Calculations on the reaction CH2C(CH2)CHO* + O* → CH2C(CH2)CO* + OH* on the Ru(0001) surface with r2SCAN+rVV10//rev-vdW-DF2 (remark: not checked against measurements) yield a reaction energy with each species adsorbed separately of 0.56 eV.